## Zr-doped rutile TiO$_{2}$ (6 Zr replacing Ti in 8 formula units), SQS, no configurational averaging, zero stress, space group: Cm, axes: ideal rutile cell, a ≤ b
PBEsol on r²SCAN+rVV10 geometries results
remark: not checked against measurements
mean Born effective charge of O along a: -2.80 e
mean Born effective charge of O along b: -2.80 e
mean Born effective charge of O along c: -3.33 e

## the gas-phase dissociative electron attachment e⁻ + RuH2(CO) → RuH(CO)⁻ + H
PBE0-D3(BJ)//ωB97X-D3(BJ) results
remark: not checked against measurements; a ground state's spin is unsure
thermochemical threshold energy at 0 K: 1.91 eV

## YAu$_{2}$ (space group I4/mmm), single-crystalline, (100) top surface, I ∥ [010], specularity parameter p = 0 at all surfaces
r²SCAN + a Boltzmann size-effect model results
remark: not checked against measurements; its bulk resistivity comes from a calculation that missed its lab check
square-wire resistivity at 295 K (5 nm wide): 40.7 μΩ cm
square-wire resistivity at 295 K (10 nm wide): 26.5 μΩ cm
square-wire resistivity at 295 K (20 nm wide): 19.2 μΩ cm

## Nb substituting for one Si atom in the outermost atomic layer of Si-terminated CoSi$_{2}$(111), off-site relaxation of Nb
RPBE on rescaled rev-vdW-DF2 geometries results
remark: the same calculation in rev-vdW-DF2 missed its lab check on pure metals; the thin clean slab is slightly more stable with its upper planes slid
substitution energy (Nb taken from solid Nb, Si returned to solid Si): 0.57 eV
segregation energy (from the like site 6.1 Å deep, negative if this site is favored): 0.15 eV

## gaseous trifluoroiodomethane (CF3I), F atom (bonded to C; one of 3 alike), isolated, in vacuum
r²SCAN ΔSCF on r²SCAN+rVV10 geometries results
core-level F 1s binding energy (from the vacuum level, calibrated to one measured line): 694.57 eV
core-level F 1s binding-energy shift (relative to F bonded to H in gaseous HF): 0.26 eV
initial-state part of the F 1s shift (relative to F bonded to H in gaseous HF): 1.91 eV
final-state (screening) part of the F 1s shift (relative to F bonded to H in gaseous HF): -1.65 eV

## single gas-phase pair of neutral Cs and Pb atoms, lowest state found, E(AB) − E(A) − E(B)
scalar-relativistic Hartree-Fock results
remark: not checked against measurements
interaction energy (0.4 Å apart): 9449.1 eV
interaction energy (0.45 Å apart): 6658.4 eV
interaction energy (0.5 Å apart): 4855.8 eV
interaction energy (0.6 Å apart): 2730.7 eV
interaction energy (0.7 Å apart): 1602.8 eV
interaction energy (0.8 Å apart): 992.0 eV

## α-cristobalite SiO2(101) with 4.9 single silanols per nm², band of the O-H stretch of OH bonded to Hf and Si (one mode per cell) at the reacting site after the step O-HfCl3* + H2O → O-HfCl2(OH)* + HCl (earlier: HfCl4 binds at O-H and loses Cl as HCl), 1.6 nm² cell
r²SCAN+rVV10 results
remark: the product may have lower forms
mean length of the stretching bonds: 0.969 Å
Cartesian force constant between the bond's two atoms (along the bond): 46.4 eV/Å²

## the gas-phase dissociation MoCl3I → MoCl2I + Cl
ωB97M-V//ωB97X-D3(BJ) results
remark: not checked against measurements
bond dissociation energy at 0 K: 3.35 eV

## single gas-phase pair of neutral Mg and Si atoms, different orbitals for different spins, lowest state found
scalar-relativistic r²SCAN results
expectation value of S² (1.4 Å apart): 2.01
expectation value of S² (1.5 Å apart): 2.01
expectation value of S² (1.6 Å apart): 2.14
expectation value of S² (1.8 Å apart): 2.17
expectation value of S² (2 Å apart): 2.20
expectation value of S² (2.2 Å apart): 2.23

## bare W(110) surface, (cyclopentadienyl)tris(dimethylamido)hafnium adsorbed on a full inhibitor layer of benzotriazole (bound by benzotriazole → C6H5N3*; 2.0 per nm²), 1.48 nm² periodic slab model
transition-state theory on rev-vdW-DF2//r²SCAN+rVV10 results
remark: not checked against measurements; the adsorbed precursor has a lower state, perhaps behind a barrier; with estimated vibrations
Arrhenius activation energy of molecular desorption (250 °C): 0.93 eV
log10 of the rate constant of molecular desorption in s⁻¹ (150 °C): 8.0
log10 of the rate constant of molecular desorption in s⁻¹ (250 °C): 10.2
log10 of the rate constant of molecular desorption in s⁻¹ (350 °C): 11.6

## C dangling bond (backed by three Si) near the interface of nitrided SiO2 on 4H-SiC(11-20), 0.7 Å into the 4H-SiC from interface 2, total charge 0, reaction: C• + H2 → C-H + H
HISS results
remark: one path at one site in one model; the same calculation in HSE06 missed its lab check
forward barrier: 0.65 eV
reverse barrier: 0.60 eV
reaction energy (final less initial state): 0.05 eV

## the gas-phase reaction TiCp2Me2 + HF → TiCpMe2F + CpH
PBE0-D3(BJ) results
remark: not checked against measurements; the barrier from the reactants' complex may be much higher
activation enthalpy at 298 K (one step, from separated reactants): 63.0 kJ/mol
activation entropy at 298 K and 1 bar (one step, from separated reactants): -134 J/(mol K)

## N on O's site in a stack of amorphous SiO2 between Pt(111) electrodes, 1.3 Å from the electrode's outer plane at interface 1, at a site bonded to 2 Pt + 1 Si, 9.9×10¹³ per cm²
LAK results
remark: one site in one model; run without spin
number of Bader electrons that the electrode gains from the defect: -0.02
Bader charge of the N atom: -1.33 e

## pristine Ru(0001), C atom (bonded to 3 H and S) of intact adsorbed MeSO3H, 0.99 nm⁻² coverage
r²SCAN ΔSCF on r²SCAN+rVV10 geometries results
remark: its lab check passed, but had no case like this; at best metastable, as a reacted form is lower; the hole is probably overscreened in this small cell; a charge-transfer final state, so the main line may lie higher
core-level C 1s binding energy (from the Fermi level, calibrated to one measured line): 287.02 eV

## α-Al$_{2}$O$_{3}$ (0001) (hydroxylated, bridging OH: 15.3 nm⁻²), surface Al atom (bonded to 5 O, and to N of the adsorbate; 1.2 Å below the adsorbate-free surface's top heavy atom) beside the adsorbed product of the step OH* + aniline → NHPh* + H2O, 0.73 nm⁻² coverage
r²SCAN ΔSCF on r²SCAN+rVV10 geometries results
remark: its calibration, in a metal, may not carry over; the product may have lower forms
core-level Al 2p3/2 binding energy (from the vacuum level of the adsorbate-free surface, calibrated to one measured line): 77.71 eV

## reactant-complex minimum on the gas-phase potential energy surface for the silylation CuI + Si$_{2}$H$_{6}$ → Cu(SiH$_{3}$) + SiH$_{3}$I, 2S+1 = 1
ωB97X-D3(BJ) results
Si-I distance (bond that the reaction forms): 4.11 Å
Si-I Mayer bond order (bond that the reaction forms): 0.02

## TaCl$_{5}$ on Si$_{0.5}$Ge$_{0.5}$(100) whose Si–Ge dimers carry OH on Si and H on Ge, alternating sides along the row, not dissociated, surface concentration 0.82E14 cm-2
r²SCAN+rVV10 results
remark: one random arrangement of the alloy
net Bader charge on the adsorbate: -0.11 e
vacuum level shift on adsorption: 0.63 eV

## single copper adatom at a close-packed step of Mo(110)
transition-state theory on PBEsol with r²SCAN+rVV10's prefactor results
remark: the same calculation in r2SCAN+rVV10 missed its lab check on barriers; the prefactor is assumed, and may be tenfold off
rate per path of descending the step by exchange (25 °C): 8e-06 s⁻¹
rate per path of descending the step by exchange (100 °C): 0.022 s⁻¹
rate per path of descending the step by exchange (250 °C): 180 s⁻¹
rate per path of descending the step by exchange (400 °C): 27000 s⁻¹

## reaction ReO(NH$_{2}$)(g) + e⁻ → ReO⁻(g) + NH$_{2}$(g)
ωB97M-V//ωB97X-D3(BJ) results
remark: not checked against measurements
thermochemical threshold energy at 0 K: 2.60 eV

## gas-phase reaction TiCl4(thf) → TiCl4 + THF, thf: tetrahydrofuran
r²SCAN-D4//PBE0-D3(BJ) results
remark: not checked against measurements
bond dissociation enthalpy at 298 K: 53.4 kJ/mol

## hydrogenated amorphous carbon (a-C:H) with 36% H (modelled as C96H54), reaction C=C + H2O → C(OH)-CH of one molecule with one C=C bond, at one 1.37 Å bond picked for a low product, with the attacked C bonded to 1 H and 2 C, and the double bond's other C to 3 C at angles of 108° and 127° to the bond
r²SCAN+rVV10 results
remark: not checked against measurements; the glass is a bond-switching model
energy of the molecule beside the bond before it reacts (relative to the free gas and the empty glass): -0.40 eV

## TaN(10$\bar{1}$1) surface reaction Ta(NH)Cl$_{4}$* → Ta(NH)Cl$_{3}$* + Cl* (ε phase, N-terminated slab)
rev-vdW-DF2 results
remark: this method puts whole depositions too far uphill; a bond is so stretched that an adsorbate may be little more than its pieces
reaction energy (each species adsorbed separately): -1.28 eV

## substitutional B impurity at a lattice site 2.5 Å beneath the (110) surface of Cu
BEEF-vdW on rescaled rev-vdW-DF2 geometries results
remark: the same calculation in rev-vdW-DF2 missed its lab check on pure metals; reference state: a whole plane shifted sideways, so it may depend on the slab's size
segregation energy (from the like site 3.7 Å deep, negative if this site is favored): -0.07 eV

## a-SiO$_{2}$ with OH:Si = 1:6 (Si$_{36}$O$_{75}$H$_{6}$ cell), reaction Si-OH + HF → Si-F + H2O of one molecule with one Si-OH bond, at a representative 1.61 Å Si–O bond, with the attacked Si coordinated by 4 O, and the leaving O by 1 H and 1 Si at 124° to that bond
r²SCAN+rVV10 results
remark: this method missed its lab check on reaction energies; the glass is a bond-switching model
reaction energy (from the free gas and the empty glass, with the by-product removed to the gas, negative if favourable): -0.29 eV